First-principles data

| crystal | space group | system | method | remark | result |
|---|---|---|---|---|---|
| 4H-SiC | P63mc | B on C's site next to P on Si's site, 4H polytype, charge 0, C3v symmetry, atom: the defect's B, with 1 P and 3 Si as neighbours | RPBE at r2SCAN's lattice | - | single-atom (Einstein) wavenumber (stiffest axis, with all other atoms held) 814 cm-1 |
| sphalerite (ZnS) | - | (H(i) + Va(Zn)) complex, charge -1, C3v symmetry, atom: the defect's H, with 1 S as neighbours | r2SCAN | - | single-atom (Einstein) wavenumber (stiffest axis, with all other atoms held) 2462 cm-1; single-atom (Einstein) wavenumber (middle axis, with all other atoms held) 554 cm-1; single-atom (Einstein) wavenumber (softest axis, with all other atoms held) 553 cm-1 |
| α-Al2O3 | - | (Va(O) + N(O)) complex, charge +3, C2 symmetry, atom: the defect's N, with 1 O and 2 Al as neighbours | r2SCAN | - | single-atom (Einstein) wavenumber (stiffest axis, with all other atoms held) 946 cm-1; single-atom (Einstein) wavenumber (middle axis, with all other atoms held) 537 cm-1; single-atom (Einstein) wavenumber (softest axis, with all other atoms held) 274 cm-1 |
| beta-Si3N4 | - | (Ti(Si) + P(Si)) complex, charge -2, C1 symmetry, atom: the defect's P, with 3 N as neighbours | r2SCAN | - | single-atom (Einstein) wavenumber (stiffest axis, with all other atoms held) 548 cm-1; single-atom (Einstein) wavenumber (middle axis, with all other atoms held) 477 cm-1; single-atom (Einstein) wavenumber (softest axis, with all other atoms held) 418 cm-1 |
| 2H-AlN | - | (Zr(Al) + Be(Al)) complex, charge +1, C1 symmetry, atom: the defect's Be, with 3 N as neighbours | r2SCAN | - | single-atom (Einstein) wavenumber (stiffest axis, with all other atoms held) 687 cm-1; single-atom (Einstein) wavenumber (middle axis, with all other atoms held) 631 cm-1; single-atom (Einstein) wavenumber (softest axis, with all other atoms held) 449 cm-1 |
| zinc-blende SiGe | F-43m | P on Ge's site next to interstitial O, an ordered alloy, charge +1, Cs symmetry, atom: the defect's O, with 1 Si and 1 Ge as neighbours | r2SCAN | - | single-atom (Einstein) wavenumber (stiffest axis, with all other atoms held) 916 cm-1; single-atom (Einstein) wavenumber (middle axis, with all other atoms held) 315 cm-1; single-atom (Einstein) wavenumber (softest axis, with all other atoms held) 145 cm-1 |
| BN | F-43m | N on B's site, charge -1, Cs symmetry, atom: the defect's N, with 2 N as neighbours | PBEsol at r2SCAN's lattice | - | single-atom (Einstein) wavenumber (stiffest axis, with all other atoms held) 814 cm-1 |
| cubic Y2O3 | #206 | (Si(Y) + F(O)) complex, charge -2, C1 symmetry, atom: the defect's F, with 3 Y and 3 O as neighbours | r2SCAN | the structure may be metastable in r2SCAN | single-atom (Einstein) wavenumber (stiffest axis, with all other atoms held) 471 cm-1; single-atom (Einstein) wavenumber (middle axis, with all other atoms held) 242 cm-1; single-atom (Einstein) wavenumber (softest axis, with all other atoms held) 220 cm-1 |
| diamond-cubic Ge | Fd-3m | N on Ge's site next to interstitial O, at the measured lattice, charge +1, Cs symmetry, atom: the defect's N, with 4 Ge as neighbours | r2SCAN | - | single-atom (Einstein) wavenumber (stiffest axis, with all other atoms held) 507 cm-1; single-atom (Einstein) wavenumber (middle axis, with all other atoms held) 388 cm-1; single-atom (Einstein) wavenumber (softest axis, with all other atoms held) 348 cm-1 |
| C | #227 | (O(C) + Ge(C)) complex, charge 0, Cs symmetry, atom: the defect's O, with 2 C and 1 Ge as neighbours | RPBE at r2SCAN's lattice | - | single-atom (Einstein) wavenumber (stiffest axis, with all other atoms held) 866 cm-1 |
| hexagonal GaN | - | (Be(Ga) + As(N)) complex, charge 0, Cs symmetry, atom: the defect's Be, with 3 N and 1 As as neighbours | r2SCAN | - | single-atom (Einstein) wavenumber (stiffest axis, with all other atoms held) 601 cm-1; single-atom (Einstein) wavenumber (middle axis, with all other atoms held) 591 cm-1; single-atom (Einstein) wavenumber (softest axis, with all other atoms held) 572 cm-1 |
| zinc-blende GaP | #216 | (Si(Ga) + Si(Ga)) complex, charge 0, Cs symmetry, atom: the defect's Si with the shorter distance to its nearest P, with 3 P and 1 Si as neighbours | r2SCAN | the structure may be metastable in r2SCAN | single-atom (Einstein) wavenumber (stiffest axis, with all other atoms held) 402 cm-1; single-atom (Einstein) wavenumber (middle axis, with all other atoms held) 388 cm-1; single-atom (Einstein) wavenumber (softest axis, with all other atoms held) 200 cm-1 |
| A-La2O3 | - | (N(O) + F(O)) complex, charge 0, at a 6-fold site of O and a 4-fold site of O, Cs symmetry, atom: the defect's F, with 6 La, 5 O and 1 N as neighbours | r2SCAN | - | single-atom (Einstein) wavenumber (stiffest axis, with all other atoms held) 225 cm-1; single-atom (Einstein) wavenumber (middle axis, with all other atoms held) 198 cm-1; single-atom (Einstein) wavenumber (softest axis, with all other atoms held) 190 cm-1 |
| monoclinic ZrO2 | #14 | (Ca(Zr) + C(O)) complex, charge -2, at a 3-fold site of O, C1 symmetry, atom: the defect's C, with 1 O and 3 Zr as neighbours | HSE06 at r2SCAN's lattice | - | single-atom (Einstein) wavenumber (stiffest axis, with all other atoms held) 742 cm-1 |
| 2H-WSe2 | - | (Va(W) + Cl(Se)) complex, 2H polytype, at the measured lattice, charge 0, C1 but nearly Cs symmetry, atom: the defect's Cl, with 2 W as neighbours | RPBE | the ground state's spin is unsure | single-atom (Einstein) wavenumber (stiffest axis, with all other atoms held) 278 cm-1 |
| MgO | Fm-3m | B on Mg's site next to B on Mg's site, charge +2, Ci symmetry, atom: the other of the defect's two B, with 3 O and 3 Mg as neighbours | r2SCAN | - | single-atom (Einstein) wavenumber (stiffest axis, with all other atoms held) 1057 cm-1; single-atom (Einstein) wavenumber (middle axis, with all other atoms held) 979 cm-1; single-atom (Einstein) wavenumber (softest axis, with all other atoms held) 659 cm-1 |
| beta-Ga2O3 | #12 | (Zn(Ga) + C(O)) complex, charge 0, at a 3-fold site of O and a 4-fold site of Ga, C1 symmetry, atom: the defect's C, with 1 O, 2 Ga and 1 Zn as neighbours | r2SCAN | - | single-atom (Einstein) wavenumber (stiffest axis, with all other atoms held) 730 cm-1; single-atom (Einstein) wavenumber (middle axis, with all other atoms held) 710 cm-1; single-atom (Einstein) wavenumber (softest axis, with all other atoms held) 534 cm-1 |
| α-quartz GeO2 | - | (Si(Ge) + Al(Ge)) complex, charge -1, C1 symmetry, atom: the defect's Si, with 4 O as neighbours | r2SCAN | - | single-atom (Einstein) wavenumber (stiffest axis, with all other atoms held) 725 cm-1; single-atom (Einstein) wavenumber (middle axis, with all other atoms held) 652 cm-1; single-atom (Einstein) wavenumber (softest axis, with all other atoms held) 621 cm-1 |
| zinc-blende CdTe | F-43m | As on Te's site next to P on Te's site, charge +1, Cs symmetry, atom: the defect's P, with 1 As and 3 Cd as neighbours | r2SCAN | - | single-atom (Einstein) wavenumber (stiffest axis, with all other atoms held) 319 cm-1; single-atom (Einstein) wavenumber (middle axis, with all other atoms held) 269 cm-1; single-atom (Einstein) wavenumber (softest axis, with all other atoms held) 224 cm-1 |
| zincite (ZnO) | - | Na(Zn) center, charge -1, C3v symmetry, atom: the defect's Na, with 4 O as neighbours | PBEsol at r2SCAN's lattice | - | single-atom (Einstein) wavenumber (stiffest axis, with all other atoms held) 277 cm-1 |
| zinc-blende ZnSe | #216 | (Va(Zn) + N(Se)) complex, charge -2, C3v symmetry, atom: the defect's N, with 3 Zn as neighbours | r2SCAN | - | single-atom (Einstein) wavenumber (stiffest axis, with all other atoms held) 535 cm-1; single-atom (Einstein) wavenumber (middle axis, with all other atoms held) 535 cm-1; single-atom (Einstein) wavenumber (softest axis, with all other atoms held) 298 cm-1 |